When t-HfO2:Mg (P42/nmc) with 3.12% Mg on the cation sublattice and 1.56% charge-compensating V_O on the O sublattice (in-plane cell vectors of the polar phase's (001) plane scaled by 0% biaxial strain, own orientation of lowest energy, one special quasi-random Hf31MgO63 cell) is calculated with r2SCAN+rVV10 (remark: this method missed its lab check; the tetragonal cell is distorted, and is tetragonal only on average), the relative energy (polar Pca2_1 film = 0) is 61.6 meV per formula unit.

When non-polar orthorhombic (Pbcn) Hf0.5Zr0.5O2 (clamped to the polar phase's (001) plane at 0% biaxial strain, in its own lowest orientation, one quasi-random Hf16Zr16O64 cell) is calculated with DFT (LDA) (remark: not checked against measurements), the relative energy (polar Pca2_1 film = 0) is 155.1 meV per formula unit.